With r²SCAN+rVV10, we obtain for Fm-3m TaN(100) on P42/mnm MgF2(100) (remark: this method failed a lab check: work of separation) an ideal work of separation of 1.32 J/m^2.

With r²SCAN+rVV10, we obtain for a film of strontium fluoride (111) on rubidium hexachloroplatinate (111) an ideal work of separation of 0.330 J/m^2, a minimum distance across the interface d_min of 2.65 Å and an interface dipole barrier of 0.319 eV.

With r²SCAN+rVV10, we obtain for F-43m ZnSe(110) on R-3m NaHoS2(10-14), fit 2 an ideal work of separation of 0.538 J/m^2, a minimum distance across the interface d_min of 2.43 Å and an interface dipole barrier of 1.12 eV.

With r²SCAN+rVV10, we obtain for a film of cubic zinc sulfide (110) on magnesium hydride (110), fit 2 an ideal work of separation of 1.03 J/m^2, a minimum distance across the interface d_min of 1.59 Å and an interface dipole barrier of 0.925 eV.